Compound	Symmetry	Theory	Result
In2Bi	Cmcm	r2SCAN+rVV10	Im ε_inter at ħω = 3 eV 10; Im ε_inter at ħω = 5 eV 3.1
Sr2GaGeAs	P21/m	r2SCAN+rVV10	electronic DOS at the Fermi energy 0.014 per eV per atom